[DFT-PBEsol] Y3Sc3FeSb2 [Amm2], +1% uniaxial strain along [010]: computed E_gap = 0.00 eV
[DFT-PBEsol] TlHg3 [#221]: computed E_gap = 0.00 eV
[DFT-PBEsol] In2AlGaS6 [#187]: computed E_gap = 0.35 eV
[HSE06@PBE] ZnIn2O4 [#62], at 6 GPa: computed E_gap = 2.25 eV
[DFT-PBEsol] ordered W0.5Mo0.5O3 [#74], under biaxial strain of -1.5% in the (001) plane: computed E_gap = 0.15 eV
[HSE03] LuNbO4 [#4]: computed E_gap = 3.95 eV
[DFT-PBEsol] TaTiN2 [#38]: computed E_gap = 0.00 eV
[r2SCAN+D3(BJ)-ATM] InGa3Te2Se2 [#156], -2% [0001] uniaxial strain: computed E_gap = 0.46 eV
[DFT-PBE] NaLiSc2S4 [P4/mmm] (remark: doubtful: the gap is so narrow that the bands may be crossed or inverted): computed E_gap = 0.11 eV
[HSE06+D4] ordered Sr0.5Ca0.5O [#166], +1.2% [0001] uniaxial strain: computed E_gap = 4.95 eV
[LAK] SnCSi6 [#111], (001) in-plane biaxial strain of -1.5%, no out-of-plane cell relaxation: computed E_gap = 0.17 eV
[PBE+D3] Mg3Zn4O7 [#160], R3m configuration, 29% heteroatomic pairs: computed E_gap = 1.42 eV
[DFT (r2SCAN)] ordered Ga0.5Al0.5N [#26]: computed E_gap = 3.54 eV
[r2SCAN+D3(BJ)] MoReS4 [#160], at 1.5 GPa: computed E_gap = 0.00 eV
[DFT-PBEsol] Ga3PAs2 [P3m1], P3m1 order with 17% unlike pairs: computed E_gap = 0.58 eV
[DFT-PBE] Y2AlP3 [#187]: computed E_gap = 0.00 eV
[DFT (r2SCAN)] Sb2Te3, sheet: computed E_gap = 0.95 eV
[LDA (VWN)] ScGaO3 [#62], +0.75% [001] uniaxial strain: computed E_gap = 3.94 eV
[HSE06+D3(BJ)] AsSbSTe2, two-dimensional crystal, both in-plane lattice constants changed by +1.6%: computed E_gap = 1.19 eV
[DFT-PBE] TaMo5 [P2/m], +3% uniaxial strain along [010]: computed E_gap = 0.00 eV
[DFT-PBE] alpha-quartz SiO2, under biaxial strain of -3% in the (0001) plane: computed E_gap = 5.82 eV; vs experiment: unstrained SiO2 (quartz, P3121): band gap = 9.0 eV (approximate)
[HSE06@PBE] vacancy-ordered double perovskite Cs2PdBr6: computed E_gap = 1.61 eV; vs experiment: band gap = 1.6 eV (indirect)
[GLLB-SC] SiGe [Pmma]: computed E_gap = 0.63 eV; vs experiment: Si0.5Ge0.5 (alloy, amorphous): optical gap = 1.43 eV (film, hydrogenated a-Si,Ge:H, about 50 at.% Ge, magnetron sputtered, Tauc plot)
[DFT-PBE] YLiOTe [#156]: computed E_gap = 0.32 eV